First-principles data

[PBE0-D3(BJ)/SMD//B3LYP-D4] the aqueous cleavage of the Si-H bond of Si(OSiH3)3-H (a cluster model of silicon's native oxide) by OH⁻ with N(CH3)4⁺, 3 further explicit waters, etchant at 1 mol/L, its parts already together, associative path (remark: this method missed its lab check): ΔGRC relative to isolated reactants (T = 25 °C) = 32.4 kJ mol⁻¹, Gibbs free energy change at 25 °C from the separated reactants to transition state 1 (Si-O bond-forming step) = 49.9 kJ mol⁻¹, G_rel of the 1st intermediate (adduct, T = 25 °C, referenced to separated reactants) = -0.8 kJ mol⁻¹, G(TS2) − G(separated reactants) for the Si–H bond-breaking step at 25 °C = 40.4 kJ mol⁻¹, free energy of intermediate 2, with the bond cleaved and a new group on the centre, relative to the isolated reactants at 25 °C = 10.4 kJ mol⁻¹, relative Gibbs energy of the third transition state (hydrogen transfer, 25 °C, separated reactants = 0) = 31.8 kJ mol⁻¹
[r2SCAN on rescaled PBEsol geometries] Co (P63/mmc), cleavage through a sheet of Sc on Co sites in the (0001) plane, 4.78 Sc per nm² or 1 per 4 primitive cells of the plane, neutral cell, cut between atomic planes 1.98 Å apart (remark: not checked against measurements): W_sep(with Sc) − W_sep(pure) per Sc atom for rigid cleavage = -0.32 eV, σ_max of the rigid traction–separation curve (estimated at the PBEsol peak position) = 31.0 GPa, relative change in maximum cleavage stress compared with the pristine crystal, estimated at the PBEsol peak-stress separation = -10.7 %